Simulation summary

At the HSE06 level, a substitutional Ni dopant (Ni_C) in cubic diamond (C) (charge +1, spin 1/2, about C2v symmetry, nucleus: Ni with 4 C at 1.75 to 1.78 Å, part of the defect and with the most spin) (remark: transition-metal guests' couplings missed their lab check; much of the isotropic part may be the PAW potential's error; the orbital term is left out, and may be large) shows an A_iso(⁶¹Ni) of 4.44 MHz.
According to HSE06, a Sn–Ni defect pair (Sn_Si–Ni_i) in Si (charge +1, spin 1/2, about Cs symmetry, nucleus: Ni with 5 Si at 2.26 to 2.38 Å and 1 Sn at 2.52 Å, part of the defect and with the most spin) (remark: transition-metal guests' couplings missed their lab check; sensitive to the k-mesh; much of the isotropic part may be the PAW potential's error; the orbital term is left out, and may be large) has an A_iso(⁶¹Ni) of 48.4 MHz.
At the HSE06 level, Ni substituting for Si (Ni_Si) in 3C-SiC (3C polytype, charge +1, spin 1/2, about C3v symmetry, nucleus: Ni with 4 C at 1.92 to 1.93 Å, part of the defect and with the most spin) (remark: transition-metal guests' couplings missed their lab check; much of the isotropic part may be the PAW potential's error; the orbital term is left out, and may be large) shows an A_iso(⁶¹Ni) of 30.4 MHz.
At the r²SCAN on HSE06 geometries level, Ni on Ti's site in rutile TiO2 (space group P42/mnm) (charge -1, spin 1/2, about C2h symmetry, nucleus: Ni with 6 O at 1.91 to 2.05 Å, part of the defect and with the most spin) (remark: transition-metal guests' couplings missed their lab check; much of the isotropic part may be the PAW potential's error; the orbital term is left out, and may be large) shows an A_iso(⁶¹Ni) of 41.1 MHz.